crystal  system  method  remark  result
a-InGaZnO4 obtained at a quenching rate of 270 K ps⁻¹  O vacancy holding one H (charge 0; as H on metal; the missing O was bonded to 1 In, 1 Ga and 2 Zn; nearest metals Zn at 1.7 Å, In at 2.1 Å, Ga at 2.3 Å, Zn at 2.4 Å and In at 3.4 Å)  r²SCAN  not checked against measurements; a learned potential made the glass; it may ionize in a larger cell; this form is never the stable one in HSE06  rms width of the whole ESR spectrum from In, Ga and H hyperfine coupling 195.5 mT; standard deviation of the full EPR spectrum due to In, Ga and H hyperfine splittings excluding the largest-contributing nucleus 60.1 mT; spin participation number divided by the number of atoms in the cell (N ≈ 170) 0.056
amorphous ternary oxide containing gallium and zinc in a mole ratio of 1 to 1  interstitial H (charge 0; as H on metal; nearest metals Zn at 1.8 Å, Zn at 1.9 Å, Ga at 2.5 Å, Ga at 3.2 Å and Zn at 3.5 Å)  LAK on r2SCAN geometries  not checked against measurements; a learned potential made the glass; the structure isn't a minimum in HSE06; this form is never the stable one in HSE06  rms width of the whole ESR spectrum from In, Ga and H hyperfine coupling 14.4 mT; standard deviation of the full EPR spectrum due to In, Ga and H hyperfine splittings excluding the largest-contributing nucleus 2.2 mT; spin participation number divided by the number of atoms in the cell (N ≈ 160) 0.042
amorphous In-Ga-Zn-O (In:Ga:Zn = 2:3:1)  O vacancy (charge +1; the missing O was bonded to 2 Ga and 1 Zn; nearest metals Ga at 1.8 Å, Zn at 2.1 Å, Ga at 2.2 Å, Zn at 2.8 Å and Ga at 3.2 Å)  HSE06 on r2SCAN geometries  not checked against measurements; a learned potential made the glass; it may ionize in a larger cell; this form is never the stable one in HSE06  rms width of the whole ESR spectrum from In, Ga and H hyperfine coupling 114.2 mT; standard deviation of the full EPR spectrum due to In, Ga and H hyperfine splittings excluding the largest-contributing nucleus 20.7 mT; spin participation number divided by the number of atoms in the cell (N ≈ 170) 0.028
amorphous In-Ga-Zn-O (In:Ga:Zn = 1:3:2)  interstitial H (charge 0; as H on metal; nearest metals Zn at 1.9 Å, Zn at 2.5 Å, Ga at 2.5 Å, Zn at 2.7 Å and Ga at 3.0 Å)  LAK on r2SCAN geometries  not checked against measurements; a learned potential made the glass; the structure isn't a minimum in HSE06; this form is never the stable one in HSE06  rms width of the whole ESR spectrum from In, Ga and H hyperfine coupling 19.6 mT; standard deviation of the full EPR spectrum due to In, Ga and H hyperfine splittings excluding the largest-contributing nucleus 2.6 mT; spin participation number divided by the number of atoms in the cell (N ≈ 170) 0.029
amorphous In-Ga-Zn-O (In:Ga:Zn = 1:3:6)  O vacancy (charge +1; the missing O was bonded to 1 Ga and 3 Zn; nearest metals Ga at 1.7 Å, Zn at 2.1 Å, Zn at 2.4 Å, Zn at 2.7 Å and Zn at 3.3 Å)  HSE06 on r2SCAN geometries  not checked against measurements; a learned potential made the glass; this form is never the stable one in HSE06  rms width of the whole ESR spectrum from In, Ga and H hyperfine coupling 116.7 mT; standard deviation of the full EPR spectrum due to In, Ga and H hyperfine splittings excluding the largest-contributing nucleus 14.3 mT; spin participation number divided by the number of atoms in the cell (N ≈ 150) 0.033
amorphous Ga2O3  O vacancy holding one H (charge 0; as H on metal; the missing O was bonded to 3 Ga; nearest metals Ga at 1.6 Å, Ga at 1.8 Å, Ga at 2.0 Å, Ga at 3.2 Å and Ga at 3.4 Å)  r²SCAN  not checked against measurements; a learned potential made the glass; this form is never the stable one in HSE06  rms width of the whole ESR spectrum from In, Ga and H hyperfine coupling 80.9 mT; standard deviation of the full EPR spectrum due to In, Ga and H hyperfine splittings excluding the largest-contributing nucleus 63.4 mT; spin participation number divided by the number of atoms in the cell (N ≈ 180) 0.048
amorphous In-Ga-Zn-O (In:Ga:Zn = 3:1:2)  O vacancy (charge +1; the missing O was bonded to 1 In, 1 Ga and 2 Zn; nearest metals Ga at 1.8 Å, In at 2.0 Å, Zn at 2.6 Å, Zn at 2.8 Å and Zn at 2.9 Å)  r²SCAN  not checked against measurements; a learned potential made the glass; the structure isn't a minimum in HSE06; this form is never the stable one in HSE06  rms width of the whole ESR spectrum from In, Ga and H hyperfine coupling 98.1 mT; standard deviation of the full EPR spectrum due to In, Ga and H hyperfine splittings excluding the largest-contributing nucleus 52.7 mT; spin participation number divided by the number of atoms in the cell (N ≈ 170) 0.052
amorphous ternary oxide containing gallium and zinc in a mole ratio of 2 to 1  O vacancy holding one H (charge 0; as H on metal; the missing O was bonded to 3 Ga; nearest metals Ga at 1.7 Å, Ga at 1.9 Å, Ga at 2.2 Å, Zn at 3.1 Å and Ga at 3.1 Å)  HSE06 on r2SCAN geometries  not checked against measurements; a learned potential made the glass; this form is never the stable one in HSE06  rms width of the whole ESR spectrum from In, Ga and H hyperfine coupling 100.9 mT; standard deviation of the full EPR spectrum due to In, Ga and H hyperfine splittings excluding the largest-contributing nucleus 17.8 mT; spin participation number divided by the number of atoms in the cell (N ≈ 170) 0.035
amorphous ternary oxide containing gallium and zinc in a mole ratio of 1 to 2  O vacancy holding one H (charge 0; as H on metal; the missing O was bonded to 2 Ga and 1 Zn; nearest metals Zn at 1.6 Å, Ga at 1.8 Å, Zn at 3.0 Å, Ga at 3.0 Å and Zn at 3.4 Å)  r²SCAN  not checked against measurements; a learned potential made the glass; this form is never the stable one in HSE06  rms width of the whole ESR spectrum from In, Ga and H hyperfine coupling 42.1 mT; standard deviation of the full EPR spectrum due to In, Ga and H hyperfine splittings excluding the largest-contributing nucleus 1.0 mT; spin participation number divided by the number of atoms in the cell (N ≈ 160) 0.051
amorphous In-Ga-Zn-O (In:Ga:Zn = 5:1:6)  O vacancy (charge +1; the missing O was bonded to 1 In, 1 Ga and 1 Zn; nearest metals Ga at 1.8 Å, Zn at 2.1 Å, In at 2.4 Å, Zn at 3.3 Å and Zn at 3.8 Å)  r²SCAN  not checked against measurements; a learned potential made the glass; it may ionize in a larger cell; this form is never the stable one in HSE06  rms width of the whole ESR spectrum from In, Ga and H hyperfine coupling 92.3 mT; standard deviation of the full EPR spectrum due to In, Ga and H hyperfine splittings excluding the largest-contributing nucleus 10.8 mT; spin participation number divided by the number of atoms in the cell (N ≈ 160) 0.039
amorphous Ga-Zn oxide (Ga:Zn = 5:1)  O vacancy (charge +1; the missing O was bonded to 3 Ga; nearest metals Ga at 1.6 Å, Ga at 2.0 Å, Ga at 2.1 Å, Zn at 3.1 Å and Ga at 3.1 Å)  r²SCAN  not checked against measurements; a learned potential made the glass; this form is never the stable one in HSE06  rms width of the whole ESR spectrum from In, Ga and H hyperfine coupling 128.3 mT; standard deviation of the full EPR spectrum due to In, Ga and H hyperfine splittings excluding the largest-contributing nucleus 7.7 mT; spin participation number divided by the number of atoms in the cell (N ≈ 170) 0.027
amorphous In-Ga-Zn-O (In:Ga:Zn = 2:1:3)  O vacancy (charge +1; the missing O was bonded to 1 Ga and 3 Zn; nearest metals Ga at 1.8 Å, Zn at 1.9 Å, Zn at 2.4 Å, Zn at 2.4 Å and Zn at 3.3 Å)  r²SCAN  not checked against measurements; a learned potential made the glass; it may ionize in a larger cell; this form is never the stable one in HSE06  rms width of the whole ESR spectrum from In, Ga and H hyperfine coupling 38.9 mT; standard deviation of the full EPR spectrum due to In, Ga and H hyperfine splittings excluding the largest-contributing nucleus 15.3 mT; spin participation number divided by the number of atoms in the cell (N ≈ 160) 0.067
amorphous ternary oxide containing gallium and zinc in a mole ratio of 1 to 5  O vacancy (charge +1; the missing O was bonded to 1 Ga and 2 Zn; nearest metals Ga at 1.8 Å, Zn at 2.0 Å, Zn at 2.7 Å, Zn at 2.8 Å and Zn at 2.8 Å)  r²SCAN  not checked against measurements; a learned potential made the glass; this form is never the stable one in HSE06  rms width of the whole ESR spectrum from In, Ga and H hyperfine coupling 73.4 mT; standard deviation of the full EPR spectrum due to In, Ga and H hyperfine splittings excluding the largest-contributing nucleus 1.0 mT; spin participation number divided by the number of atoms in the cell (N ≈ 150) 0.044
amorphous ternary oxide containing indium and gallium in a mole ratio of 1 to 2  O vacancy holding one H (charge 0; as H on metal; the missing O was bonded to 2 In and 1 Ga; nearest metals Ga at 1.6 Å, In at 2.2 Å, In at 2.7 Å, Ga at 3.1 Å and Ga at 3.4 Å)  r²SCAN  not checked against measurements; a learned potential made the glass; this form is never the stable one in HSE06  rms width of the whole ESR spectrum from In, Ga and H hyperfine coupling 898.6 mT; standard deviation of the full EPR spectrum due to In, Ga and H hyperfine splittings excluding the largest-contributing nucleus 35.4 mT; spin participation number divided by the number of atoms in the cell (N ≈ 180) 0.027
amorphous In-Ga-Zn-O (In:Ga:Zn = 3:2:1)  O vacancy (charge +1; the missing O was bonded to 3 In and 1 Ga; nearest metals In at 1.9 Å, In at 2.3 Å, In at 2.5 Å, Ga at 2.8 Å and In at 3.8 Å)  LAK on r2SCAN geometries  not checked against measurements; a learned potential made the glass; it may ionize in a larger cell; this form is never the stable one in HSE06  rms width of the whole ESR spectrum from In, Ga and H hyperfine coupling 246.2 mT; standard deviation of the full EPR spectrum due to In, Ga and H hyperfine splittings excluding the largest-contributing nucleus 61.5 mT; spin participation number divided by the number of atoms in the cell (N ≈ 170) 0.062
amorphous ternary oxide containing indium and gallium in a mole ratio of 2 to 1  O vacancy (charge +1)  r²SCAN  not checked against measurements; a learned potential made the glass; such forms are almost never the stable ones; most sites may ionize in a larger cell; some sites aren't minima in HSE06  standard deviation of the full EPR spectrum due to In, Ga and H hyperfine coupling, averaged over 15 sites 202.6 mT; rms width of the whole ESR spectrum from In, Ga and H hyperfine splittings (smallest of 15 sites) 66.2 mT; second-moment width √M2 of the whole EPR spectrum from In, Ga and H hyperfine couplings (highest of 15 sites) 429.1 mT; 1σ scatter over 15 sites in the square root of the second central moment of the full ESR spectrum from In, Ga and H hyperfine splittings 108.6 mT